First-principles data

r2SCAN+rVV10 predicts that the Co (0001)/monolayer BiOBr junction has a unrelaxed work of separation of 0.461 J/m², a spacing of 2.713 Å, a work function of the contact of 5.186 eV and a change of vacuum level on adding the sheet of -0.808 eV. r2SCAN+rVV10 gives the V (110)/monolayer WSe2 junction a unrelaxed work of separation of 1.515 J/m², a spacing of 2.319 Å, a work function of the contact of 4.936 eV and a change of vacuum level on adding the sheet of -0.680 eV. r2SCAN+rVV10 predicts that monolayer antimonene on PdBi2 has a unrelaxed work of separation of 0.346 J/m², a spacing of 3.309 Å, a work function of the contact of 3.823 eV and a change of vacuum level on adding the sheet of 0.184 eV. r2SCAN+rVV10 gives the Sc (10-10)/monolayer phosphorene junction (remark: the sheet didn't stay whole) a unrelaxed work of separation of 5.556 J/m², a spacing of 1.382 Å, a work function of the contact of 3.684 eV and a change of vacuum level on adding the sheet of 1.107 eV. r2SCAN+rVV10 gives the TiC (100)/monolayer HfS2 junction a unrelaxed work of separation of 0.548 J/m², a spacing of 2.849 Å, a work function of the contact of 4.658 eV and a change of vacuum level on adding the sheet of 0.432 eV. r2SCAN+rVV10 gives monolayer InSe on Ta(111) (remark: the sheet didn't stay whole) a unrelaxed work of separation of 5.498 J/m², a spacing of 1.099 Å, a work function of the contact of 3.850 eV and a change of vacuum level on adding the sheet of 1.521 eV. r2SCAN+rVV10 gives the Co (0001)/monolayer arsenene junction a unrelaxed work of separation of 1.522 J/m², a spacing of 2.227 Å, a work function of the contact of 5.102 eV and a change of vacuum level on adding the sheet of -0.669 eV. r2SCAN+rVV10 gives the Cu (100)/monolayer MoSi2N4 junction a unrelaxed work of separation of 0.501 J/m², a spacing of 2.845 Å, a work function of the contact of 4.601 eV and a change of vacuum level on adding the sheet of -0.989 eV.